{"formula": "Pt₂La₃Ge₅", "sg": "Cmcm", "xc": "r2SCAN meta-GGA", "density [g/cc]": 8.66, "formation energy with respect to competing phases [meV atom⁻¹]": 49, "cohesive energy Ec [eV/atom]": 5.24, "D(EF) [per eV per atom]": 0.38}
{"formula": "TlRbS", "sg": "C2/m", "xc": "DFT (PBEsol)", "density [g/cc]": 5.19}
{"formula": "GaI₃O₉", "sg": "P6₃", "xc": "r²SCAN+rVV10", "density [g/cc]": 5.35, "cohesive energy Ec [eV/atom]": 3.23}
{"formula": "anti-CdCl2-type Cs₂O", "xc": "r²SCAN+rVV10", "density [g/cc]": 4.89, "formation energy with respect to competing phases [meV atom⁻¹]": -151, "cohesive energy Ec [eV/atom]": 2.66, "measured": "density = 4.65 g/cm³, cohesive energy = 2.58 eV per atom (heats of formation)"}
{"formula": "CoF₄", "sg": "P2₁/c", "xc": "r²SCAN+U", "density [g/cc]": 3.65}
{"formula": "Pb2O(SO4)", "sg": "C2/m", "xc": "r2SCAN meta-GGA", "density [g/cc]": 6.95, "cohesive energy Ec [eV/atom]": 4.37, "measured": "density = 6.92 g/cm³ (298 K)"}
{"formula": "Fe3O4", "sg": "Pmma", "xc": "PBE+U", "density [g/cc]": 4.83, "measured": "Fe3O4 (magnetite, Fd-3m): density = 5.2 g/cm³ (synthetic)"}
{"formula": "Al₄Pt₄Y", "sg": "R3̄m", "xc": "r2SCAN meta-GGA", "density [g/cc]": 10.24, "cohesive energy Ec [eV/atom]": 5.67, "D(EF) [per eV per atom]": 0.507}
{"formula": "CuCa₆Ge", "sg": "Pmc2₁", "xc": "r2SCAN meta-GGA", "density [g/cc]": 2.40, "cohesive energy Ec [eV/atom]": 2.77}
{"formula": "VBrCl", "sg": "P3m1", "xc": "r²SCAN+rVV10", "density [g/cc]": 3.99, "formation energy with respect to competing phases [meV atom⁻¹]": 9, "cohesive energy Ec [eV/atom]": 4.09}
{"formula": "TiNi2Be3", "sg": "P6/mmm", "xc": "r2SCAN meta-GGA", "density [g/cc]": 5.17, "cohesive energy Ec [eV/atom]": 4.64, "D(EF) [per eV per atom]": 0.50}
{"formula": "SrP₂", "sg": "P2₁/c", "xc": "r2SCAN meta-GGA", "density [g/cc]": 3.38, "formation energy with respect to competing phases [meV atom⁻¹]": -1, "cohesive energy Ec [eV/atom]": 3.81}
{"formula": "Cr₂LiO₄", "sg": "Fd3̄m", "xc": "r2SCAN meta-GGA", "density [g/cc]": 4.23, "formation energy with respect to competing phases [meV atom⁻¹]": 15, "cohesive energy Ec [eV/atom]": 5.17, "D(EF) [per eV per atom]": 0.62}
{"formula": "ReO3-type WO₃", "xc": "r2SCAN meta-GGA", "density [g/cc]": 7.02, "formation energy with respect to competing phases [meV atom⁻¹]": 40, "measured": "WO3 (monoclinic, P21/c): density = 7.2 g/cm³"}
{"formula": "Pd₂Mg₁₅Ba₂", "sg": "R3̄m", "xc": "r2SCAN meta-GGA", "density [g/cc]": 3.00, "formation energy with respect to competing phases [meV atom⁻¹]": 121, "cohesive energy Ec [eV/atom]": 2.10, "D(EF) [per eV per atom]": 0.45}
{"formula": "Na2Nb4O11", "sg": "P1", "xc": "r2SCAN meta-GGA", "density [g/cc]": 4.75, "formation energy with respect to competing phases [meV atom⁻¹]": 28, "cohesive energy Ec [eV/atom]": 6.27, "measured": "Na2Nb4O11 (C2/c): density = 4.82 g/cm³ (X-ray density)"}
{"formula": "Cs₂C₇N₁₀", "sg": "P1", "xc": "r2SCAN meta-GGA", "density [g/cc]": 2.43, "formation energy with respect to competing phases [meV atom⁻¹]": 45, "cohesive energy Ec [eV/atom]": 5.51}
{"formula": "ThCr₂O₆", "sg": "C2/m", "xc": "r2SCAN meta-GGA", "density [g/cc]": 6.67, "formation energy with respect to competing phases [meV atom⁻¹]": 75, "cohesive energy Ec [eV/atom]": 6.11}
{"formula": "VGdB₄", "sg": "Cmmm", "xc": "r2SCAN meta-GGA", "density [g/cc]": 6.85, "cohesive energy Ec [eV/atom]": 6.29, "D(EF) [per eV per atom]": 0.22}
{"formula": "Dy2Pd2Pb", "sg": "P4/mbm", "xc": "r2SCAN meta-GGA", "density [g/cc]": 11.14, "formation energy with respect to competing phases [meV atom⁻¹]": -44, "D(EF) [per eV per atom]": 0.52}
{"formula": "VHfF₆", "sg": "Fm3̄m", "xc": "DFT (PBE)", "density [g/cc]": 4.15, "formation energy with respect to competing phases [meV atom⁻¹]": -21, "cohesive energy Ec [eV/atom]": 5.65}
{"formula": "rhombohedral In₂O₃", "xc": "DFT (PBE)", "density [g/cc]": 6.96, "formation energy with respect to competing phases [meV atom⁻¹]": 29, "cohesive energy Ec [eV/atom]": 4.33, "measured": "density = 7.31 g/cm³ (rhombohedral, calculated from the unit cell); In2O3 (cubic, Ia-3): cohesive energy = 4.4626 eV per atom (0 K)"}
{"formula": "AgBaO₂Br", "sg": "Fmmm", "xc": "r²SCAN+rVV10", "density [g/cc]": 5.74, "cohesive energy Ec [eV/atom]": 4.03}
{"formula": "Rh₃Ti₈B₆", "sg": "Cmmm", "xc": "r2SCAN meta-GGA", "density [g/cc]": 6.35, "formation energy with respect to competing phases [meV atom⁻¹]": 20, "cohesive energy Ec [eV/atom]": 6.25, "D(EF) [per eV per atom]": 0.48}